r2SCAN gives wurtzite Al0.83Sc0.17N with Lu on 2.08% of the cation sites (stress-free, one quasi-random Al39Sc8LuN48 cell, uniform polarization reversal through the layered hexagonal structure) (remark: the same calculation in r2SCAN+rVV10 missed its lab check; real films switch at far lower fields) a forward-switching intrinsic Ec, from the steepest gradient of the energy–polarization path of 21.8 MV/cm and an intrinsic Ec from the steepest slope of the path (backward) of 22.1 MV/cm.

r²SCAN+rVV10 predicts that wurtzite-type AlN with indium substituted on 33.3% of the cation sites (uniform switching path through layered-hexagonal, (0001) film, ε_biax = +1%, one quasirandom Al32In16N48 cell) (remark: this method missed its lab check; real films switch at far lower fields) has a forward-switching intrinsic Ec, from the steepest gradient of the energy–polarization path of 36.7 MV/cm and an intrinsic Ec from the steepest slope of the path (backward) of 37.2 MV/cm.

r2SCAN gives wurtzite-type ZnO with beryllium substituted on 41.7% of the cation sites (no applied stress, one quasirandom Zn28Be20O48 supercell, single-domain homogeneous reversal by way of the h-BN-type structure) (remark: the same calculation in r2SCAN+rVV10 missed its lab check; real films switch at far lower fields) a forward-switching intrinsic Ec, from the steepest gradient of the energy–polarization path of 29.7 MV/cm and an intrinsic Ec from the steepest slope of the path (backward) of 31.2 MV/cm.

r2SCAN gives polar orthorhombic ZrO2 with Ge substituting for 6.25% of the cations ((001) epitaxial film, biaxial strain of -3%, alloy modelled by one Zr30Ge2O64 SQS, spatially uniform switching by oxygen transit through the metal planes, via Pbcm) (remark: the same calculation in r2SCAN+rVV10 missed its lab check; real films switch at far lower fields) a forward-switching intrinsic Ec, from the steepest gradient of the energy–polarization path of 11.9 MV/cm and an intrinsic Ec from the steepest slope of the path (backward) of 11.9 MV/cm.

r2SCAN predicts that the polar Pca2₁ phase of Hf0.5Zr0.5O2 with 6.25 cat.% Yb and compensating vacancies on 1.56% of O sites (zero stress, single Hf15Zr15Yb2O63 SQS, homogeneous polarization switching via the tetragonal phase) (remark: the same calculation in r2SCAN+rVV10 missed its lab check; real films switch at far lower fields) has a forward-switching intrinsic Ec, from the steepest gradient of the energy–polarization path of 10.9 MV/cm and an intrinsic Ec from the steepest slope of the path (backward) of 9.1 MV/cm.

PBEsol gives the polar Pca2₁ phase of ZrO2 with 6.25 cat.% Lu and compensating vacancies on 1.56% of O sites (unstressed, a single quasi-random Zr30Lu2O63 supercell, uniform P reversal in which polar and spacer layers trade places) (remark: the same calculation in r2SCAN+rVV10 missed its lab check; real films switch at far lower fields) a forward-switching intrinsic Ec, from the steepest gradient of the energy–polarization path of 7.7 MV/cm and an intrinsic Ec from the steepest slope of the path (backward) of 6.5 MV/cm.

r²SCAN+rVV10 predicts that polar o-HfO2 (Pca2_1) with a cation sublattice that is 6.25% Mo and 3.12% vacant, the vacancies compensating the Mo (stress-free, single Hf29Mo2O64 special quasirandom structure, collective polarization reversal through the Pbcm intermediate with oxygen crossing the cation planes) (remark: this method missed its lab check; real films switch at far lower fields) has a forward-switching intrinsic Ec, from the steepest gradient of the energy–polarization path of 19.0 MV/cm and an intrinsic Ec from the steepest slope of the path (backward) of 22.3 MV/cm.

r2SCAN gives the polar Pca2₁ phase of HfO2 with 3.12 cat.% Ba and compensating vacancies on 1.56% of O sites (film orientation (111), biaxial strain -2%, one Hf31BaO63 SQS, switching path: uniform, polar ↔ spacer layer swap) (remark: the same calculation in r2SCAN+rVV10 missed its lab check; real films switch at far lower fields) a forward-switching intrinsic Ec, from the steepest gradient of the energy–polarization path of 17.8 MV/cm and an intrinsic Ec from the steepest slope of the path (backward) of 10.4 MV/cm.